ZrTiMo2C4 (zirconium titanium molybdenum carbide) in C2/m, no. 12, (010) surface, 4.6 Å thick film; r2SCAN; work function: 3.94 eV
intermetallic Ca4Ga2Al in R-3m, no. 166, (10-11) surface, 8.7 Å thick film; r2SCAN; work function: 2.84 eV
Ir4Zn5 in I4/mmm, (110) surface, 11.2 Å film; r2SCAN; work function: 5.07 eV
LiCu2Si (lithium copper silicide) in Fm-3m, no. 225, (110) surface, 8.0 Å thick film; rMS-RPBEl; work function: 3.82 eV
MgIr2Zn6, (11-20) film, about 7 Å thick ({10-10} on the underlying hexagonal axes), with Ag for the outermost Zn; HSE06; work function: 3.94 eV
W2GeSi3 in P2_1/m, no. 11, (010) surface, 9.1 Å thick film; v2-sregTM; work function: 4.42 eV
Hf2TiSe2Te4, freestanding sheet; WC; work function: 5.05 eV
Mn2Ga2Si (manganese gallium silicide) in P-3m1, no. 164, (0001) surface, 10.0 Å thick film; HSEsol (remark: doubtful); work function: 4.99 eV
intermetallic TaW5 in C2/m, no. 12, (100) surface, 4.8 Å thick film; PBEsol; work function: 4.27 eV
HfPbS2Te2, freestanding sheet; WC; work function: 5.77 eV
CrMoAs2 (chromium molybdenum arsenide) in Pmc2_1, no. 26, (110) surface, 8.7 Å thick film; r2SCAN (remark: doubtful); work function: 4.91 eV
intermetallic Mg4Au3Ga in P4/mmm, no. 123, (110) surface, 4.6 Å thick film; LDA; work function: 4.27 eV
MoRh2 in Pnma, (001) surface, 4.1 Å film; HSE06; work function: 4.02 eV
gallium antimonide in I-4m2, no. 119, (100) surface, 8.2 Å thick film; HSEsol; work function: 4.55 eV; vs expt.: GaSb (F-43m): work function 4 eV (single crystal, (100) face, p-type)
TaRu2Ge (tantalum ruthenium germanide), thin film exposing the (100) face, film thickness ~8 Å, plane indexed on the ordered lattice, Os replacing the outermost Ru atoms; r2SCAN; work function: 4.64 eV
intermetallic CaY2Ru in P4/mmm, no. 123, (110) surface, 12.0 Å thick film; r2SCAN+rVV10; work function: 3.19 eV
intermetallic MgTi2Pt2 in P4/mbm, no. 127, (100) surface, 3.8 Å thick film; r2SCAN; work function: 4.05 eV
intermetallic HfPdAgIn in F-43m, no. 216, (110) surface, 4.7 Å thick film; MGGAC; work function: 4.21 eV
Nb2Ni3Si Laves phase, (10-10) surface, 4.2 Å thick film; HSE06; work function: 3.93 eV
Ti2TaSi6 (titanium tantalum silicide) in C222, no. 21, (001) surface, 13.1 Å thick film; PBEsol; work function: 3.91 eV
IrSbAs in P21/c, (110) surface, 8.5 Å film; TASK; work function: 4.45 eV
Ga, (010) film, about 12 Å thick, with Al for the outermost Ga; PBEsol; work function: 4.32 eV
TiTe4 in P4/mcc, (110) surface, 13.7 Å film; r2SCAN+SOC; work function: 4.46 eV
CaRuIrSi2 (calcium ruthenium iridium silicide) in I-4m2, no. 119, (100) surface, 6.2 Å thick film; PBEsol; work function: 4.36 eV